Calculated properties

Compound; Symmetry; System; Method; Remark; Result
α-cristobalite SiO2(101) with 4.9 single silanols per nm²; -; band of the O-H stretch of OH bonded to Si (one mode per cell) at the reacting site after the step O-HfCl3* + H2O → O-HfCl2(OH)* + HCl (earlier: HfCl4 binds at O-H and loses Cl as HCl), 1.6 nm² cell; r²SCAN+rVV10; "such values missed their lab check in r2SCAN+rVV10; the product may have lower forms"; "harmonic frequency 3799 cm⁻¹; anharmonic vibrational frequency in the Morse approximation 3611 cm⁻¹; ω_harm (D in place of H) 2766 cm⁻¹"
TiSi2; Cmcm; off-center H on Si's site, the 4c Si site whose nearest neighbor is Si at 2.38 Å; LAK + defect scattering theory; not checked against measurements; average residual resistivity per at.% over crystal directions, dilute limit 28.3 μΩ cm per at.%